{"formula": "LaSrAsTe", "sg": "R3m", "xc": "HSE", "calculated minimum direct energy gap [eV]": 1.82, "calculated E_gap with SO coupling [eV]": 1.13, "calculated Eg^dir (with SOC) [eV]": 1.73}
{"formula": "Li2SnGeSe4", "sg": "Cm", "xc": "HSE", "calculated minimum direct energy gap [eV]": 2.27, "calculated E_gap with SO coupling [eV]": 2.02, "calculated Eg^dir (with SOC) [eV]": 2.11}
{"formula": "CeCaAs2", "sg": "R-3m", "xc": "HSE", "calculated minimum direct energy gap [eV]": 1.51, "calculated E_gap with SO coupling [eV]": 1.00}
{"formula": "TeSe3O9", "sg": "Cc", "xc": "HSE", "calculated minimum direct energy gap [eV]": 3.70, "calculated E_gap with SO coupling [eV]": 3.66, "calculated Eg^dir (with SOC) [eV]": 3.70}
{"formula": "Hg2CsBr4", "sg": "P1", "xc": "r²SCAN+rVV10", "calculated minimum direct energy gap [eV]": 2.61, "calculated E_gap with SO coupling [eV]": 2.34}
{"formula": "Rb2RuBr2F4", "sg": "P-1", "xc": "r²SCAN", "calculated minimum direct energy gap [eV]": 0.63}
{"formula": "ScCuCs2I6", "sg": "Fm-3m", "xc": "HSE", "calculated minimum direct energy gap [eV]": 2.99, "calculated E_gap with SO coupling [eV]": 2.58, "calculated Eg^dir (with SOC) [eV]": 2.91}
{"formula": "2H-CoBaO3", "sg": "P6_3/mmc", "xc": "GW (G0W0 from HSE06)", "calculated minimum direct energy gap [eV]": 2.74, "calculated E_gap with SO coupling [eV]": 2.66, "energy separation between the spin-up and spin-down valence band maxima [eV]": 0.41, "energy separation between the spin-up and spin-down conduction band minima [eV]": 0.58, "renormalisation factor Z at the valence-band maximum": 0.73, "quasiparticle weight at the conduction band minimum": 0.71}
{"formula": "In2SrAs2", "sg": "P2_1/m", "xc": "r²SCAN+rVV10", "calculated minimum direct energy gap [eV]": 0.46}
{"formula": "LiH2AsO4", "sg": "Pna2_1", "xc": "HSE", "calculated minimum direct energy gap [eV]": 6.30, "calculated E_gap with SO coupling [eV]": 6.30}
{"formula": "Bi2Ba3", "sg": "R-3c", "xc": "HSE", "calculated minimum direct energy gap [eV]": 1.18, "calculated E_gap with SO coupling [eV]": 0.73, "calculated Eg^dir (with SOC) [eV]": 0.78}
{"formula": "Cs2CrN5O15", "sg": "P3_221", "xc": "HSE", "calculated minimum direct energy gap [eV]": 4.78}